Calculated properties

Zr2TaSe2S3Te (Cm); r2SCAN+rVV10; formation energy -1.4 eV/atom
Hf2TaS3Te3 (Cm), two-dimensional (2D) nanosheet, 2 monolayers; r2SCAN+rVV10 (remark: doubtful); work function 4.7 eV
In6Al2P5Sb3 (Pm), neutral indium vacancy (site 6 of 6), 32-site supercell; r2SCAN (remark: doubtful: the moment doesn't fit the electron count, so bands are partly filled on this k-mesh); net spin moment of the cell 1.222 μB; largest spin moment on one atom 0.336 μB
In2GaAl3Sb6 (Pm), neutral oxygen interstitial defect, 24-atom supercell, elemental reference states; PBEsol; formation energy -2.1 eV
La6SiGe2Se3 (P-1), phosphorus incorporated on the germanium sublattice, on 1 of 6 sublattice sites; r2SCAN; substitution energy -2.1 eV
PbTe2 (Pa-3), (001) surface, 15.3 Å film; r2SCAN+rVV10; surface energy 0.3 J/m2
NbSe4(100) surface (P4/mcc), film thickness 5.9 Å; HSE06 (remark: doubtful: it includes the strain energy of another functional's geometry); surface energy -0.1 J/m2
scheelite-type strontium molybdate, antimony incorporated on the molybdenum sublattice, on 1 of 4 sublattice sites; PBEsol+U; net spin moment of the cell 1 μB; largest spin moment on one atom 0.170 μB
Mg6Bi2N (Fm-3m); PBEsol (remark: without LO-TO splitting); highest zone-center phonon 398 cm-1
Y2Pd2Al (P4/mbm), neutral hydrogen interstitial defect, 30-site supercell; PBEsol; density of states within about 0.4 eV of the Fermi level 0.620 states/eV per atom
AuAl (P4/nmm), neutral gold vacancy, 32-site supercell; HSE06; density of states within about 0.4 eV of the Fermi level 0.227 states/eV per atom
Y4Ag2ZnAl(10-10) surface (R-3m), film thickness 5.8 Å; HSE06; work function 3.4 eV
V15Al (Pm-3m), neutral vanadium vacancy (site 3 of 4), 32-atom simulation cell, Al-rich chemical potentials; HSE06 (remark: doubtful: it includes the strain energy of another functional's geometry); formation energy 2.8 eV
Cs2PtBi2 (Cmcm); r2SCAN; electron effective mass 0.27 m_e
ordered Mg0.5Hg0.5Te(11-20) surface (P3m1), film thickness 6.9 Å; HSE06; ionization potential 5.9 eV
La2RhSi3 (P6/mmm), germanium incorporated on the silicon sublattice, on 1 of 12 sublattice sites; LDA (remark: doubtful: it includes the strain energy of another functional's geometry); substitution energy 0.1 eV
ThCuPO(101) surface (P4/nmm), film thickness 10.5 Å; HSE12s+SOC (remark: doubtful: it includes the strain energy of another functional's geometry); surface energy 1.4 J/m2
AlGa3S4Se2 (Cm); HSE06 (remark: doubtful: it includes the strain energy of another functional's geometry); energy of mixing from Ga2S2Se and Al2S2Se in the I41md structure 1.037 meV/atom
LaYNi2O5 (Pm); HSE06; density 6.406 g/cm³; mean distance to the nearest neighbour 2.008 Å; lattice constant a 6.439 Å; lattice constant b 5.318 Å; lattice constant c 6.438 Å; β of the conventional cell 90.30 °
Sr3Ir2Ga4 (C2/m); PBEsol; lowest optical phonon at the zone centre (negative if imaginary) 46.40 cm⁻¹
Be2Ag4SiGeTe8 (Amm2); PBEsol; mean distance from Ge to its 4 nearest neighbours 2.660 Å
Rb2TcBr2I4(001) surface (C2/m), film thickness 6.3 Å; TASK (remark: doubtful: a label or description may not fit the structure that was computed); work function 5.2 eV
Ba2Y4Se5S (C2/m); SevenNet-l3i5 (machine-learned potential); formation energy -1.9 eV/atom
In4Se3S (P63mc), As substituting for Se (site 3 of 3), 1 in 18; HSE06+D3(BJ); calculated widest gap near the Fermi level 0.677 eV; calculated gap between filled and empty levels 0.123 eV; largest spin moment on one atom 0.215 μB